Computed values

Crystal	Space group	Case	Theory	Remark	Result
AgNi2GaF8	Cmmm	neutral Ni vacancy, 24-atom cell, from the pure elements	r²SCAN	-	formation enthalpy 3.33 eV
strontium lead telluride Sr3PbTe4	No. 123	(1 1 0) surface, 13.1 Å thin film	vdW-DF2	-	electron affinity (EA) 3.23 eV
intermetallic MgLa2Al	No. 123	(1 1 0) surface, 5.3 Å thin film	HSE	-	electronic density of states near the Fermi level (within about 0.2 eV) 0.722 states/eV per atom
intermetallic ScNi8Au3	No. 160	neutral gold vacancy defect (v_Au) (next to 1 Au, 12 Ni and 3 Sc), 36-atom cell, μi = μi(pure element)	HSE	doubtful: it includes the strain energy of another functional's geometry	formation enthalpy 2.18 eV
lead cadmium zinc selenide PbCd2ZnSe4	No. 8	-	GGA-PBEsol	-	E_form -0.48 eV/atom
intermetallic Ti3NbAl12	No. 229	-	HSE	-	electronic density of states near the Fermi level (within about 0.4 eV) 0.448 states/eV per atom
LaCuPdSb2	Cmme	Bi substituting for Sb (4-fold site), 1 in 12	GGA-PBEsol	-	electronic density of states near the Fermi level (within about 0.4 eV) 0.404 states/eV per atom
Rh3NiGa2	P4/mmm	(110) surface, 8.4 Å film	r²SCAN	-	average nearest-neighbor distance 2.520 Å; film thickness (nucleus to nucleus) 6.638 Å; shortest interatomic distance d_min 2.475 Å
MnAl12	Im-3	Cr substituting for Al, 1 in 24	PBEsol+SOC	-	electronic density of states near the Fermi level (within about 0.4 eV) 0.420 states/eV per atom; total magnetization of the cell 3.576 μ_B; largest atomic spin magnetic moment 2.678 μ_B; maximum absolute m_orb over all atomic sites 0.011 μ_B
lithium thallium bromide Li3Tl2Br5	No. 12	-	PET-OMat-S (machine-learned potential)	-	lowest zone-center optical phonon frequency (negative if imaginary) 24.20 1/cm
cesium molybdenum telluride CsMo3Te3	-	(10-10) film, roughly 9 Å in thickness, outermost Cs sites occupied by Na	GGA-PBEsol	-	average nearest-neighbor distance 2.782 Å; thickness between the outermost atoms 6.271 Å; substituent–host nearest-neighbor distance in the film 3.196 Å
indium aluminum nitride In2Al3N5	No. 119	neutral aluminum on the indium site (Al_In), 50-atom cell, μi = μi(pure element)	r²SCAN	-	formation enthalpy -3.04 eV
indium gallium aluminum arsenide In4GaAl2As7	No. 160	-	HSE	-	computed largest eigenvalue gap in the neighborhood of the Fermi level 0.702 eV; computed occupied-unoccupied gap 0.702 eV
Ba2Rh2Zn	R-3m	-	r²SCAN	-	cell parameter a 4.511 Å; c-axis lattice parameter 28.24 Å; mass density 5.463 g/cc; average nearest-neighbor distance 2.668 Å; shortest interatomic distance d_min 2.612 Å
Heusler TaCo2Al	-	copper substitutional on aluminum (Cu_Al), 1 out of 8	HSE	-	substitution energy E_sub 2.81 eV
palladium nickel fluoride Pd2NiF8	No. 12	(1 0 0) surface, 4.5 Å thin film	r²SCAN	not the ground state	average nearest-neighbor distance 1.930 Å; film thickness (nucleus to nucleus) 2.255 Å; shortest interatomic distance d_min 1.725 Å